DFT-PBE predicts that cubic Mg4TiN4 (No. 215) has a density of 2.938 g/cm³, a mean distance to the nearest neighbour of 2.084 Å, a lattice constant a of 4.844 Å and a mean distance from the Ti site to its 4 nearest neighbours of 2.058 Å.

DFT-PBEsol gives orthorhombic Fe2CoNi9 (No. 65) a density of 9.171 g/cm³, a mean distance to the nearest neighbour of 2.454 Å, a lattice constant a of 4.931 Å, a lattice constant b of 14.76 Å, a lattice constant c of 3.477 Å and a mean distance from the Co site to its 12 nearest neighbours of 2.456 Å.

DFT-PBEsol predicts that B2 CoAl (No. 221) has a density of 6.340 g/cm³, a mean distance to the nearest neighbour of 2.445 Å, a lattice constant a of 2.823 Å and a mean distance from the Co site to its 8 nearest neighbours of 2.445 Å. Experimentally, CoAl (Pm-3m) has a density of 6.04 g/cm³ (given as specific gravity) and a = 2.86 Å (CsCl type).

DFT-PBEsol predicts that cubic YP (No. 225) has a density of 4.529 g/cm³, a mean distance to the nearest neighbour of 2.801 Å, a lattice constant a of 5.602 Å and a mean distance from the P site to its 6 nearest neighbours of 2.801 Å. When it is measured, the density is 4.32 g/cm³ (X-ray) and a = 5.661 Å (NaCl type).

DFT-r2SCAN predicts that Cr3Si-type Mo3Al (biaxial ε_∥ = +2.4%, (001) plane) has a density of 8.326 g/cm³, a mean distance to the nearest neighbour of 2.562 Å, a shortest distance from Al to its first shell of neighbours of 2.755 Å, a longest distance from Al to its first shell of neighbours of 2.831 Å and a strain normal to the (001) plane of -1.273 %. As measured, unstrained Mo3Al (Pm-3n) has a density of 8.619 g/cm³ (X-ray).

DFT-PBE gives Nb2O5 (Pbam) a density of 3.577 g/cm³, a mean distance to the nearest neighbour of 1.843 Å, a lattice constant a of 5.706 Å, a lattice constant b of 12.10 Å, a lattice constant c of 3.575 Å and a shortest distance from Nb to another atom of 1.783 Å. As measured, Nb2O5 (phase not stated) has a density of 4.55 g/cm³.

rev-vdW-DF2 predicts that trigonal VS2 (No. 164) has a density of 3.821 g/cm³, a mean distance to the nearest neighbour of 2.343 Å, a lattice constant a of 3.166 Å, a lattice constant c of 5.759 Å and a mean distance from the V site to its 6 nearest neighbours of 2.343 Å. Experimentally, VS2 (P-3m1) has a = 3.29, c = 5.66 Å (octahedral, metal-rich sample).

DFT-PBE predicts that Cs3KAg2Sb2 (Pm) has a density of 4.446 g/cm³, a mean distance to the nearest neighbour of 3.290 Å, a lattice constant a of 6.933 Å, a lattice constant b of 6.798 Å, a lattice constant c of 7.428 Å and a β of the conventional cell of 106.9 °.

DFT-PBEsol gives Ba2SbTaO6 (R-3) a density of 7.391 g/cm³, a mean distance to the nearest neighbour of 2.164 Å, a lattice constant a of 6.011 Å, a lattice constant c of 14.50 Å and a mean distance from the Sb site to its 6 nearest neighbours of 2.281 Å.

DFT-PBEsol predicts that hexagonal ordered KCd0.5Zn0.5Sb (No. 187) has a density of 4.280 g/cm³, a mean distance to the nearest neighbour of 3.029 Å, a lattice constant a of 4.660 Å, a lattice constant c of 10.31 Å and a mean distance from the Sb site to its 3 nearest neighbours of 2.690 Å.

DFT-PBEsol predicts that hexagonal AuCo2Sn (No. 187) (ferromagnetic (10-10) sheets with alternating magnetization) has a density of 11.18 g/cm³ and a mean distance to the nearest neighbour of 2.456 Å.

DFT-PBE predicts that cubic In2O (No. 224) has a density of 6.001 g/cm³, a mean distance to the nearest neighbour of 2.226 Å, a lattice constant a of 5.142 Å and a mean distance from the In site to its 2 nearest neighbours of 2.226 Å. Experiment gives In2O (phase not stated) a density of 6.99 g/cm³.